DFT results

transition-state theory on optB88-vdW//r²SCAN+rVV10 run on clean Cu(111), tricarbonyl(trimethylenemethane)ruthenium adsorbed on a full inhibitor layer of 1-octanethiol (bound by OctSH → C8H17S* + ½ H2; 6.1 per nm²), 1.48 nm² cell, gas at 10 Pa (remark: not checked against measurements; with estimated vibrations) finished: log10 θeq of the intact molecule at 250 °C, neglecting reactions = -10.1
transition-state theory on HSE06-D3(BJ)//r²SCAN+rVV10 run on a-Si3N4 slab terminated by NH2 (4.3 nm⁻²) and NH (4.3 nm⁻²), tetrakis(ethylmethylamido)hafnium adsorbed on a full inhibitor layer of acetic acid (bound by AcOH + NH2* → C2H3O2* + NH3; 4.3 per nm²), less one molecule per cell,, 1.16 nm² cell, gas at 10 Pa (remark: not checked against measurements; crowded by its periodic images; one patch of a glass that a learned potential made; the slab has a lower form; with estimated vibrations) finished: log10 θeq of the intact molecule at 250 °C, neglecting reactions = -7.6
transition-state theory on rev-vdW-DF2//r²SCAN+rVV10 run on Si(100)-(2×1):H with one H per dimer atom, tetrakis(dimethylamido)hafnium adsorbed on a full inhibitor layer of butylphosphonic acid (bound by BuPO3H2 + H* → PC4H10O3* + H2; 5.1 per nm²), less one molecule per cell,, 1.18 nm² cell, gas at 10 Pa (remark: not checked against measurements; with estimated vibrations) finished: log10 θeq of the intact molecule at 250 °C, neglecting reactions = -10.2
transition-state theory on ωB97M-V//r²SCAN+rVV10 run on amorphous HfO2 with 6.7 OH per 100 Å² of surface, (cyclopentadienyl)tris(dimethylamido)hafnium adsorbed on a full inhibitor layer of butylamine (bound by BuNH2 + OH* → C4H10N* + H2O; 4.2 per nm²), less one molecule per cell,, 1.19 nm² cell, gas at 10 Pa (remark: not checked against measurements; one patch of a glass that a learned potential made; with estimated vibrations) finished: log10 θeq of the intact molecule at 250 °C, neglecting reactions = -7.1
transition-state theory on r²SCAN+rVV10 run on bare W(110), MoCl5 adsorbed on a full inhibitor layer of isopropanol (bound by iPrOH → C3H7O* + ½ H2; 4.0 per nm²), less one molecule per cell,, 1.48 nm² cell, gas at 10 Pa (remark: not checked against measurements; with estimated vibrations) finished: log10 θeq of the intact molecule at 400 °C, neglecting reactions = 0.0
transition-state theory on optB88-vdW//r²SCAN+rVV10 run on amorphous TiO2 with 4.1 OH per nm², TiCl4 adsorbed on a full inhibitor layer of bis(dimethylamino)dimethylsilane (bound by SiMe2(NMe2)2 + H* → SiC4H12N* + C2H7N; 2.0 per nm²), 1.46 nm² cell, gas at 10 Pa (remark: not checked against measurements; one patch of a glass that a learned potential made; with estimated vibrations) finished: log10 θeq of the intact molecule at 250 °C, neglecting reactions = -5.9
transition-state theory on rev-vdW-DF2//r²SCAN+rVV10 run on Cu2O(100) with 5.6 bridging OH/nm² (model of native copper oxide), (cyclopentadienyl)tris(dimethylamido)hafnium adsorbed, 1.43 nm² cell, gas at 10 Pa (remark: not checked against measurements) finished: log10 θeq of the intact molecule at 250 °C, neglecting reactions = -7.2
transition-state theory on r²SCAN+rVV10 run on bare TiSi2(001) in the C54 phase, bis(acetylacetonato)dioxomolybdenum adsorbed, 1.57 nm² cell, gas at 10 Pa (remark: not checked against measurements; includes a rearrangement of the surface; the slab has a lower form) finished: log10 θeq of the intact molecule at 250 °C, neglecting reactions = 0.0
transition-state theory on r²SCAN+rVV10 run on methylated a-SiO2 (SiOCH model) with 2.8 Si-CH3 and 1.4 OH per nm², RuO4 adsorbed on a full inhibitor layer of methanesulfonic acid (bound by MeSO3H + OH* → CH3SO3* + H2O; 0.7 per nm²), 1.45 nm² cell, gas at 10 Pa (remark: not checked against measurements; one patch of a glass that a learned potential made; the slab may have a lower form; with estimated vibrations) finished: log10 θeq of the intact molecule at 250 °C, neglecting reactions = -7.6
transition-state theory on ωB97M-V//r²SCAN+rVV10 run on amorphous Al2O3 with 7.2 OH per 100 Å² of surface, W(CO)6 adsorbed, 1.11 nm² cell, gas at 10 Pa (remark: not checked against measurements; includes a surface proton's move; one patch of a glass that a learned potential made; the slab has a lower form) finished: log10 θeq of the intact molecule at 250 °C, neglecting reactions = -6.1
transition-state theory on rev-vdW-DF2//r²SCAN+rVV10 run on clean Ru(0001), HfCl4 adsorbed on a full inhibitor layer of benzaldehyde (bound by benzaldehyde → C7H5O* + ½ H2; 2.5 per nm²), 1.57 nm² cell, gas at 10 Pa (remark: not checked against measurements; the inhibitors move aside, over an unknown barrier; with estimated vibrations) finished: log10 θeq of the intact molecule at 250 °C, neglecting reactions = -4.2
transition-state theory on optB88-vdW//r²SCAN+rVV10 run on clean Pt(111), bis(dimethylamino)dimethylsilane adsorbed, 1.07 nm² cell, gas at 10 Pa (remark: not checked against measurements; its electronic state is in doubt) finished: log10 θeq of the intact molecule at 250 °C, neglecting reactions = -1.3
transition-state theory on r²SCAN+rVV10 run on pristine (100) surface of TiC, H2 adsorbed, 1.21 nm² cell, gas at 10 Pa (remark: not checked against measurements) finished: log10 θeq of the intact molecule at 250 °C, neglecting reactions = -8.3
transition-state theory on optB88-vdW//r²SCAN+rVV10 run on pristine (100) surface of TiN, bis(cyclopentadienyl)dihydridomolybdenum adsorbed on a full inhibitor layer of bis(dimethylamino)dimethylsilane (bound by SiMe2(NMe2)2 → SiC4H12N* + C2H6N*; 1.1 per nm²), less one molecule per cell,, 1.78 nm² cell, gas at 10 Pa (remark: not checked against measurements; with estimated vibrations) finished: log10 θeq of the intact molecule at 250 °C, neglecting reactions = 0.0
transition-state theory on rev-vdW-DF2//r²SCAN+rVV10 run on native cobalt oxide, modelled as wurtzite CoO(0001) with 5.7 bridging OH/nm², tricarbonyl(trimethylenemethane)ruthenium adsorbed on a full inhibitor layer of acetic acid (bound by AcOH + OH* → C2H3O2* + H2O; 5.7 per nm²), 1.40 nm² cell, gas at 10 Pa (remark: not checked against measurements; this method nearly closes the oxide's gap; with estimated vibrations) finished: log10 θeq of the intact molecule at 250 °C, neglecting reactions = -11.0
transition-state theory on r²SCAN+rVV10 run on AlN(0001) with 75% of the surface Al atoms bearing NH2 and 25% bearing NH3, bis(2,4-dimethylpentadienyl)ruthenium adsorbed, 1.00 nm² cell, gas at 10 Pa (remark: not checked against measurements; the polar slab has an unscreened field) finished: log10 θeq of the intact molecule at 250 °C, neglecting reactions = -7.2
transition-state theory on optB88-vdW//r²SCAN+rVV10 run on a-Si2N2O with mixed termination (1.7 NH2 + 3.4 OH + 3.4 NH per nm²), MoO2Cl2 adsorbed on a full inhibitor layer of (dimethylamino)trimethylsilane (bound by SiMe3(NMe2) + H* → SiC3H9* + C2H7N; 2.5 per nm²), less one molecule per cell,, 1.18 nm² cell, gas at 10 Pa (remark: not checked against measurements; one patch of a glass that a learned potential made; the slab has a lower form; with estimated vibrations) finished: log10 θeq of the intact molecule at 400 °C, neglecting reactions = -6.4
transition-state theory on rev-vdW-DF2//r²SCAN+rVV10 run on clean Mo(110), MoO2Cl2 adsorbed on a full inhibitor layer of ethanethiol (bound by EtSH → C2H5S* + ½ H2; 5.9 per nm²), 1.54 nm² cell, gas at 10 Pa (remark: not checked against measurements; it binds more strongly between the inhibitors; the adsorbed precursor is ionized, so this holds only at about one per cell; with estimated vibrations) finished: log10 θeq of the intact molecule at 400 °C, neglecting reactions = -5.4
transition-state theory on r²SCAN+rVV10 run on Ge(100)-(2×1), with one H on each dimer atom, BCl3 adsorbed, 1.28 nm² cell, gas at 10 Pa (remark: not checked against measurements) finished: log10 θeq of the intact molecule at 250 °C, neglecting reactions = -10.1
transition-state theory on optB88-vdW//r²SCAN+rVV10 run on bare WC(0001), ending in W, MoCl5 adsorbed on a full inhibitor layer of aniline (bound by aniline → C6H6N* + ½ H2; 3.4 per nm²), less one molecule per cell,, 0.88 nm² cell, gas at 10 Pa (remark: not checked against measurements; with estimated vibrations) finished: log10 θeq of the intact molecule at 400 °C, neglecting reactions = 0.0